Computed values

According to r2SCAN, ErPdSb [F-43m] has a volume of 23.3 Å³ per atom.
At the rVV10 level, Mg2Al2Se3Te2 [P-3m1] (remark: without LO-TO splitting) shows a highest zone-center phonon frequency of 436 cm⁻¹.
According to AM05, In4AlSb5 (indium aluminum antimonide) [I-4m2] (+2.25% shear strain between [110] and [001]) has an energy relative to the unstrained cell of 1.481 meV/atom and a shear stress of 0.633 GPa.
According to HISS+SOC, MgSc2HfN4 (magnesium scandium hafnium nitride) [P2/m] (+3% uniaxial strain along [100], other dimensions held) has a theoretical smallest direct gap of 1.207 eV, an energy relative to the unstrained cell of 13.93 meV/atom and a uniaxial stress, positive in tension of 13.02 GPa.